Calculations on a neutral missing barium atom (v_Ba) in barium magnesium rhenium oxide (Fm-3m, no. 225) (periodic cell with 30 atoms) with PBE (remark: doubtful) yield a N(E) within ~0.4 eV of EF of 0.189 states/eV per atom and a spin polarization near the Fermi level of 4.88 %. With LDA, we obtain for a (110)-oriented film of aluminium arsenide (ca. 12 Å thick, outermost arsenic exchanged for phosphorus) an electron affinity of 4.58 eV. Calculations on a neutral Ge vacancy (site 1 of 5) in Ge5SiN8 (Pm) (28-atom cell, from the pure elements) with PET-OMat-S (machine-learned potential) yield a formation energy of 8.86 eV. With MACE-MPA-0 (machine-learned potential), we obtain for the (1 0 0) surface of lithium orthoantimonate (I4/mmm, no. 139) (6.2 Å slab) an E_surf of 0.54 J m⁻². With GFN1-xTB (tight binding), we obtain for GaAl5P6 (Pmm2) an average volume per atom of 21.6 Å3/atom. Calculations on the (0 0 1) surface of ordered Hf0.5Ti0.5O2 (C2/m, no. 12) (14.5 Å slab) with PBEsol yield a mean nearest-neighbour distance of 1.931 Å, a geometric slab thickness excluding atomic radii of 13.04 Å and a shortest nearest-neighbor distance of 1.803 Å. With HSE06@PBE, we obtain for Sb4S3Te3 (C2/m) (remark: doubtful: the step to a band edge, which was taken from another method's bands, may not hold here) a calculated Eg of 0.00 eV. Calculations on MgZnO2 (Pmn21) with PBEsol yield an average volume per atom of 11.9 Å3/atom.